Calculated properties

1. CaBiO3 (space group P21/c), (001) surface, ending in O over O and 2 Bi, from the bulk band edges: DFT-HSE06 ionisation energy 5.16 eV